DFT results

We ran rev-vdW-DF2 on the (010) surface of TlTaS3 in Pnma (6.9 Å film) and found that its electron affinity is 4.13 eV.

We ran PBE0@PBE on the (010) GeSiO4 surface in Cmmm (film thickness 6.2 Å) and found that its electron affinity is 4.76 eV.

We ran PBE+D3(BJ) on an isolated sheet of HfZrS4 in C2/m (number of layers: 2) and found that its electron affinity is 5.30 eV.

When the (010) surface of In2BrI in Amm2 (9.3 Å film) is calculated with DFT-HSE06, the electron affinity is 3.37 eV.